First-principles data

- ordered In₀.₂₅Ga₀.₂₅Al₀.₅P in I4̄, tetragonal, substitutional Si on the Al site (site 2 of 2), 1-in-10 replacement: DFT (r2SCAN) unit-cell parameter a 5.572 Å, c-axis length 11.09 Å, avg. dopant–NN distance (4 neighbors) 2.296 Å, volume change per atom -0.546 %
- ordered Zr₀.₅Ti₀.₅Ge₀.₅Si₁.₅(100) surface in C2, monoclinic, 8.7-Å-thick slab: DFT (r2SCAN) ⟨dNN⟩ 2.514 Å, vertical distance between the film's topmost and bottommost nuclei 6.881 Å, minimum atomic pair distance r_min 2.380 Å
- alpha-MoO₃, substitutional Au on the Mo site, 12.5% Au doping: rVV10 (remark: doubtful: the cell isn't fully relaxed) net spin magnetization integrated over the cell 1 μ_B, largest atomic spin magnetic moment 0.758 μ_B
- HfPt₂Au, slab model of the (110) surface, approx. thickness 12 Å, Cu instead of the outermost Au: hybrid DFT (HSE06) calculated band gap Eg 0.0 eV
- Ir3Rh2 in I4/mmm, (110) surface, 3.8 Å film: hybrid DFT (HSE06) electron work function 5.6 eV
- Al2SnTe in I-42d: BEEF-vdW K0 39 GPa
- GaAl₅N₆ in P3m1, trigonal, neutral vacancy on the N sublattice (site 4 of 6), supercell of 48 atoms: DFT (LDA) (remark: doubtful) calculated widest DOS gap near the Fermi level EF 2.532 eV
- Cs3Y3Zn3BiSe8 in P1, close pair: hybrid DFT (HSE06) (remark: doubtful: it includes the strain energy of another functional's geometry) energy change ΔE on forming the pair from isolated defects -1.803 eV